Simulation summary

compound, symmetry, system, theory, remark, surface energy [J m⁻²]
Ba7Al4Ge9, "Fmm2, orthorhombic", (1 3 0) facet, r2SCAN, -, 0.7
SrNb2O4, "Pbcm, orthorhombic", (0 1 0) facet, r2SCAN+rVV10, -, 1.3
ScTiSn, "I4/mmm, tetragonal", (0 0 1) facet, r2SCAN, -, 0.8
Zr5Sn3N, "P63/mcm, hexagonal", (10-12) facet, r2SCAN, -, 1.5
CaCu16Cd7Si8S32, "Cm, monoclinic", (0 1 0) facet, r2SCAN, perhaps lowered by a distortion, 0.6
Zr2Co21B6, "Fm-3m, cubic", (1 1 1) facet, r2SCAN, -, 2.4
CuV2Te4, "Fd-3m, cubic", (1 0 0) facet, r2SCAN+rVV10, -, 0.6
Ag2MgSiTe4, "I-42m, tetragonal", (1 0 1) facet, r2SCAN, -, 0.3
Hf3ZrN, "Cm, monoclinic", (1 1 -1) facet, r2SCAN+rVV10, -, 2.3
Cu3Ga3Te4Se2, "C2, monoclinic", (5 1 0) facet, r2SCAN, -, 0.4
Y3Cu2Al7, R-3m, (01-15) surface, r2SCAN, -, 1.5
BaCa3Ni4(SO4)8, C2, (100) surface, r2SCAN+U, -, 0.5